DFT results

According to r2SCAN+rVV10, a surface Ti atom (bonded to 5 O, and to N of the adsorbate; 1.2 Å below the adsorbate-free surface's top heavy atom; one of 2 alike) beside reacted Hf(NMe2)4 (split into C6H18HfN3 (on O and Ti) and C2H6N (on Ti)) on TiO2(110) (rutile, clean surface) (adsorbate coverage of 0.87 per nm²) (remark: other products may be lower) has a Ti-O bond length (min) of 1.91 Å, a longest Ti–O bond length of 2.00 Å and a titanium–nitrogen bond distance to the adsorbate of 2.21 Å.